Calculated properties

We ran DFT (r2SCAN) on an O atom (bonded to 2 In and 1 Zn at 1.91 to 2.10 Å) in amorphous InGaZnO4 (cooled at 270 K/ps) (defect-free, quenched sample 3) (remark: such values missed their lab check; a learned potential made the glass) and found that its quadrupole coupling C_Q of ¹⁷O is 5.39 MHz and its field-gradient asymmetry η is 0.60.